DFT (r2SCAN) run on NiAgSb4 [P2_1/c, no. 14] finished: ΔE_f = 0.00 eV per atom
r2SCAN+rVV10 run on Na3Nd2PmTe6 [C2/m, no. 12] finished: ΔE_f = -1.58 eV per atom
r2SCAN+rVV10 run on Pb4SnTeS4 [R3m, no. 160] finished: ΔE_f = -0.58 eV per atom
r2SCAN+rVV10 run on Ba3As4 [Fdd2, no. 43] finished: ΔE_f = -1.21 eV per atom
r2SCAN+rVV10 run on TlNpBr6 [C2/m] finished: ΔE_f = -1.22 eV per atom
DFT (r2SCAN) run on Ag4Au5Bi [P4/mmm, no. 123] finished: ΔE_f = -0.01 eV per atom
r2SCAN+U run on LiPuVF6 [P-31c, no. 163] finished: ΔE_f = -3.51 eV per atom
r2SCAN+rVV10 run on K3BiSc2Se6 [C2/m, no. 12] finished: ΔE_f = -1.56 eV per atom